{"compound": "Mg3Ni9C2P", "space_group": "P-3m1, #164", "method": "r2SCAN meta-GGA", "intraband plasma frequency [eV]": 2.86, "√⟨v_F²⟩ [×10⁵ m/s]": 2.95, "figure of merit ρ_0λ [×10⁻¹⁶ Ω m²]": 19.3, "minimum unscreened plasma frequency [eV]": 2.49, "largest principal plasma frequency [eV]": 3.02, "resistivity–mean free path product along the best axis [×10⁻¹⁶ Ω m²]": 16.6}
{"compound": "C12H11ClN2O", "space_group": "P21, #4", "method": "r2SCAN+rVV10", "magnitude of the Cl quadrupole coupling constant [MHz]": 68.6, "highest-frequency Cl NQR line [MHz]": 34.4}
{"compound": "BiIn2SbO8", "space_group": "Cmmm", "method": "r2SCAN meta-GGA", "B/G": 2.30, "compressional wave velocity [km/s]": 6.05, "transverse elastic wave velocity v_t [km/s]": 3.17, "Debye-averaged speed of sound [km/s]": 3.55, "T_D [K]": 451, "minimum lattice thermal conductivity κ_min [W m-1 K-1]": 1.3}
{"compound": "C12H11NO2S", "space_group": "P-1, #2", "method": "r2SCAN+rVV10", "bulk modulus [GPa]": 11}
{"compound": "CuMg6CoO8", "space_group": "P4/mmm, #123", "method": "r2SCAN+U", "average Bader charge of Cu [e]": 1.08, "average Bader charge of Mg [e]": 1.75, "average Bader charge of Co [e]": 1.34, "average Bader charge of O [e]": -1.61}
{"compound": "Ag6InBi", "space_group": "P-6m2, #187", "method": "r2SCAN meta-GGA", "average volume per atom [Å³ per atom]": 19.5}
{"compound": "Zr6AlSb2", "space_group": "P-62m, #189", "method": "r2SCAN meta-GGA", "density of states at the Fermi energy [per eV per atom]": 0.30}
{"compound": "BaAu3Sb", "space_group": "Cmcm, #63", "method": "r2SCAN+rVV10", "imaginary part of the interband dielectric function at 0.5 eV": 37, "imaginary part of the interband dielectric function at 0.75 eV": 47, "imaginary part of the interband dielectric function at 1 eV": 38, "imaginary part of the interband dielectric function at 1.25 eV": 38, "imaginary part of the interband dielectric function at 1.5 eV": 27, "imaginary part of the interband dielectric function at 2 eV": 18}
{"compound": "MgCu", "space_group": "R-3m, #166", "method": "r2SCAN meta-GGA", "partial DOS of Cu 3d states at E_F per eV and Cu atom": 0.095}
{"compound": "LaRu2As2", "space_group": "P4/nmm, #129", "method": "r2SCAN meta-GGA", "intraband plasma frequency [eV]": 3.78, "√⟨v_F²⟩ [×10⁵ m/s]": 3.98, "figure of merit ρ_0λ [×10⁻¹⁶ Ω m²]": 14.9, "minimum unscreened plasma frequency [eV]": 2.54, "largest principal plasma frequency [eV]": 4.27, "resistivity–mean free path product along the best axis [×10⁻¹⁶ Ω m²]": 12.3}
{"compound": "Ag6Au5Bi", "space_group": "Cmmm, #65", "method": "r2SCAN meta-GGA", "average Bader charge of Ag [e]": 0.17, "average Bader charge of Au [e]": -0.28, "average Bader charge of Bi [e]": 0.41}
{"compound": "Tl2NiPt3Se6", "space_group": "P-3m1, #164", "method": "r2SCAN shifted to the HSE06 gap", "refractive index for 589 nm light polarised normal to the c axis": 3.98, "index of refraction along c at a wavelength of 589 nm": 3.92}
{"compound": "InSn2S3", "space_group": "Immm, #71", "method": "r2SCAN meta-GGA", "average volume per atom [Å³ per atom]": 23.9}
{"compound": "RbLaVS4", "space_group": "P-1", "method": "r2SCAN+rVV10", "formation energy [eV/atom]": -1.70}
{"compound": "Ga2S3", "space_group": "C2/m", "method": "r2SCAN+rVV10", "m*_h,b [m0]": 0.46, "m* of holes at 21° from the c-axis [m0]": 5.7, "hole mass along an axis tilted 8° from [101] [m0]": 7.3}
{"compound": "C7H7ClN2S", "space_group": "P-1, #2", "method": "r2SCAN+rVV10", "density-of-states mass of conduction electrons [m0]": 8.9, "effective conduction band density of states (300 K) [cm⁻³]": 6.6e+20, "energy distance from the lowest conduction band to the next [eV]": 0.06, "effective mass of a hole (m*_h) [m0]": 9.9, "valence band DOS mass [m0]": 13, "effective density of states for holes at T = 300 K [cm⁻³]": 1.2e+21}